Calculated properties

Formula & Space group & Method & Remark & Pugh ratio (K/G) & Speed of sound (longitudinal) [km/s] & Transverse speed of sound [km/s] & Debye-averaged speed of sound [km/s] & Θ_D [K] & κ_L,min [W/(m K)] \\
\hline
Ti-W-Ni compound TiWNi6 & P-6m2 & DFT (r2SCAN) & metallic, and in good metals electrons carry most of the heat & 2.26 & 6.05 & 3.19 & 3.57 & 471 & 1.4 \\
bismuth iodide Bi4I & C2/m & r2SCAN+rVV10 & metallic, and in good metals electrons carry most of the heat & 2.57 & 2.29 & 1.16 & 1.30 & 116 & 0.23 \\